| compound | symmetry | system | theory | remark | γ_surf [J/m2] | measured |
|---|---|---|---|---|---|---|
| InGa2AlP4 | Cm | (010) surface, 3.9 Å film | DFT-PBEsol | - | 0.63 | - |
| rhombohedral Sr2N | R-3m, No. 166 | (11-20) face, 7.6 Å film | DFT-PBE | doubtful: it includes the strain energy of another functional's geometry | 0.55 | - |
| 2H-CuScO2 | P63/mmc, No. 194 | (11-20) face, 6.5 Å film | PET-OMAD-S (machine-learned potential) | - | 1.03 | - |
| orthorhombic HfZrN | Pmn21, No. 31 | (100) face, 8.1 Å film | DFT-PBE | doubtful: it includes the strain energy of another functional's geometry | 2.32 | - |
| orthorhombic SiO2 | C2221, No. 20 | (110) face, 12.9 Å film | DFT-PBEsol | doubtful: it includes the strain energy of another functional's geometry | 1.75 | SiO2 (phase not stated): mean surface energy = 0.307 J/m² (silica) |
| monoclinic Co2AgCu4 | C2/m, No. 12 | (100) face, 5.3 Å film | DFT-r2SCAN | doubtful: it includes the strain energy of another functional's geometry | 1.96 | - |
| rhombohedral ordered Hg0.8Zn0.2Se0.2Te0.8 | R3m, No. 160 | (11-20) face, 9.0 Å film | DFT-PBEsol | - | 0.17 | - |
| hafnon (HfSiO4) | - | (110) face, 4.7 Å film | SevenNet-0 (machine-learned potential) | - | 1.22 | - |
| TlBi | F-43m | (110) surface, 14.5 Å film | DFT-PBEsol | doubtful: the cells may differ in a second way, such as a distortion that only some of them made, so their differences needn't come from the stated change | 0.23 | - |
| cubic Cs3AlF6 | Fm-3m | (110) surface, 13.0 Å film | SevenNet-l3i5 (machine-learned potential) | - | 0.28 | - |
| rhombohedral ordered Cd0.4Zn0.6S0.8Se0.2 | R3m, No. 160 | (11-20) face, 4.0 Å film | PET-OMat-S+D3(BJ) (machine-learned potential) | - | 0.47 | - |
| SrCaNi4As4 | C2/m | (010) surface, 8.2 Å film | MACE-MPA-0 (machine-learned potential) | - | 0.82 | - |